Calculated properties

Cd replacing Hg (CdHg) (site 2 of 2) in ordered Hg0.6Zn0.4Te (C2) (1 in 9) was studied in HSE, where its theoretical largest gap near E_F equals 0.833 eV and its theoretical E_gap (HOMO-LUMO) equals 0.833 eV.

Pt replacing Ag (PtAg) in CuAgAsO4 (I-4) (1 in 4) was studied in HSE (remark: doubtful), where its theoretical largest gap near E_F equals 1.521 eV.